Calculated properties

formula & system & theory & remark & result \\
\hline
ZrO2:(Mg,W) in the polar Pca2₁ phase, on 6.25% and 6.25% of cation sites respectively & stress-free, one quasi-random Zr28Mg2W2O64 cell, uniform polarization reversal with oxygen crossing the cation planes, through Pbcm & DFT-PBEsol & not checked against measurements & switching barrier Eb 121.5 meV per formula unit; total energy change on polarization reversal with the dopant configuration frozen 2.1 meV per formula unit; spontaneous polarization Ps (half the switched charge along c) 68.3 μC/cm2 \\
Sr-substituted polar orthorhombic Hf0.5Zr0.5O2 with Sr on 3.12% of cation sites and 1.56% of the O sites vacant to compensate it & (001) film at +1% biaxial strain, one quasi-random Zr16Hf15SrO63 cell, lowest unconstrained path found for polarization reversal in 32 formula units & r2SCAN+rVV10 & not checked against measurements & switching barrier Eb 30.2 meV per formula unit \\